rhombohedral BiAu₂Sb [R3̄m, No. 166] was studied in r2SCAN+rVV10, where its Au–Sb nearest-neighbor distance equals 2.82 Å and its Au–Bi nearest-neighbor distance equals 2.94 Å.

orthorhombic TiScP [Pnma, No. 62] was studied in r²SCAN, where its Ti–P nearest-neighbor distance equals 2.54 Å and its Sc–P nearest-neighbor distance equals 2.73 Å.

Within r²SCAN, monoclinic Pt₂Ni₃Ta₂ [C2/m, No. 12] is found to have a dNN(Ni–Ni) of 2.50 Å, a Ta–Ni nearest-neighbor distance of 2.50 Å and a Ni–Pt nearest-neighbor distance of 2.66 Å.

Within r²SCAN, Mg15Bi [P-6m2] is found to have a dNN(Mg–Mg) of 3.15 Å and a Mg–Bi nearest-neighbor distance of 3.20 Å.